Calculated properties

DD-PBE0 on r2SCAN geometries predicts that an extra Fe atom in organosilicate glass (SiCOH) with CH₂ as a quarter of its bridges (in charge state -1, E_F = (E_VBM + E_CBM)/2, averaged over the most favourable site per cell) (remark: not checked against measurements; the glass is a bond-switching model) has an E_sol vs. isolated Fe atom of 1.57 eV.
r2SCAN on HSE06 geometries predicts that Zn on Sn's site in rutile SnO2 (P42/mnm) (charge -1, spin 1/2, about Cs symmetry, nucleus: Sn with 6 O at 2.00 to 2.13 Å, 2.13 Å from the atom with the most spin) (remark: the isotropic part lacks core polarization) has a ¹¹⁹Sn isotropic hyperfine parameter of 155 MHz and an anisotropic ¹¹⁹Sn hyperfine coupling constant b (A∥ = a + 2b) of 5.23 MHz.
LAK on r2SCAN geometries predicts that Ce-substituted Zn₂SnO₄ (P₄₁₂₂) (3.12% Zn-site substitution, [Ce] = 7.7×10²⁰ cm⁻³) (ordered array of neutral impurities, 4 nearest-neighbor O, pure host's r2SCAN lattice, spin-orbit coupling neglected) (remark: not checked against measurements; the relaxation didn't fully converge) has a total magnetic moment per dopant of 1 μ_B, a local magnetic moment of Ce of 0.99 μ_B and a local magnetic moment on the neighbors of Ce of -0.03 μ_B.
DFT-r2SCAN gives ZrSi₂ (Cmcm) (C49 (axes c < a < b), relaxed uniaxial tension in the [001] direction) a volume strain ε_V in tension at ε = 1% of 0.5 %, a volume strain ε_V in tension at ε = 2.5% of 1.3 %, a volume strain ε_V in tension at ε = 5% of 2.6 % and a volume strain ε_V in tension at ε = 7.5% of 3.8 %.
HSE06 ΔSCF on r2SCAN+rVV10 geometries gives a C atom (bonded to H, 2 C and Hf; one of 10 alike) of intact adsorbed HfCp2Me2 on amorphous SiO₂ after drying, with 1.4 free OH/nm² and exposed, strained Si centers (surface concentration Γ = 0.69 nm⁻²) (remark: not checked against measurements; one small patch, and a learned potential made the glass; the surface is metastable, as it has a lower form; partly dissociated, with a bond stretched by over 18%; at best metastable, as a reacted form is lower) a core-level C 1s binding-energy shift (relative to C bonded to H, 2 C and Hf in gaseous HfCp2Me2) of 1.34 eV.
DFT-r2SCAN predicts that an extra Ni atom in organosilicate glass (SiCOH) with CH2 as a quarter of its bridges (charge +1, mean over cells) (remark: the glass is a bond-switching model) has a Q_Bader(Ni) at the initial minimum of the migration path of 0.74 e, a M_tot at the migration IS of 1 μ_B, a nearest-neighbor distance of Ni in the initial state of migration of 1.86 Å and an E_strain(IS) of the amorphous host, migration of 0.58 eV.
RPBE on rescaled r2SCAN geometries gives S at a vacancy trap on the Si sublattice of TaSi₂ (P6₂22) (S coordinated by 5 Ta and 7 Si, vacancy formation energy included, S from H₂S releasing H₂, removed Si referenced to elemental Si) (remark: not checked against measurements) a dissolution energy neglecting zero-point vibrations of 1.46 eV and a solution energy including r2SCAN zero-point energy of 1.38 eV.
PBEsol on rescaled r2SCAN geometries predicts that carbon in an interstitial position (Cᵢ) in Ag (Fm-3m) (C at the most stable site, with 6 Ag neighbors, diamond reference) (remark: the same calculation in r2SCAN missed its lab check on heats of solution) has a dissolution energy neglecting zero-point vibrations of 3.80 eV.
HSE06 on r2SCAN geometries predicts that MgZnO2 (Pmc21) with Nb on 6.25% of the Zn sites (1.3×10²¹ cm⁻³) (ordered alloy, periodic array of neutral dopants, at the undoped r2SCAN lattice, no spin-orbit coupling) (remark: this method missed its lab check) has an optical band gap widening of the undoped host with the same number of electrons in the rigid-band model of 1.117 eV, an optical mass for the same number of electrons added to the frozen bands of the undoped host of 0.488 m0 and an unscreened Drude plasma frequency of the pure host with equivalent rigid-band electron doping of 1.93 eV.
DD-PBE0 on HSE06 geometries gives Cr on Si's site in zinc-blende SiGe (F-43m) (an ordered alloy, charge 0, spin 1, about Td symmetry, nucleus: Ge with 3 Si at 2.39 Å and 1 Cr at 2.48 Å, 2.48 Å from the atom with the most spin, mean of 4 alike) (remark: may be spin-contaminated) a Voronoi spin population of the atom of -0.137 electrons.
HSE06 on r2SCAN geometries gives a Ga atom (bonded to 4 O; 3.56 Å from the defect) at interstitial H (charge +1; as a hydroxyl; nearest metals Ga at 2.4 Å, Ga at 2.6 Å, In at 2.6 Å, Zn at 2.8 Å and In at 3.3 Å) in amorphous indium gallium zinc oxide with an atomic ratio of In:Ga:Zn = 1:4:1 (remark: such values missed their lab check; a learned potential made the glass; includes a lasting rearrangement of the glass) a ⁷¹Ga quadrupole coupling C_Q (eQV_zz/h) of 15.2 MHz.
r2SCAN+rVV10 gives the ligand transfer F* + AlCl3 → Cl* + AlFCl2, which hands Cl to a top Al atom (originally bonded to 4 F and 2 O) on AlOF in amorphous form (1.39 nm² supercell) (remark: this method missed its lab check on barriers; a higher saddle may lie on the way; one site of one small amorphous model; the saddle covers only part of the step; the saddle may be that of another motion; the starting site has a lower form) an activation energy E_a, referenced to the adsorbed state of 1.19 eV, an apparent activation barrier relative to the separated reactants of -0.63 eV and a barrier for the reverse step, starting from the adsorbed products of 1.06 eV.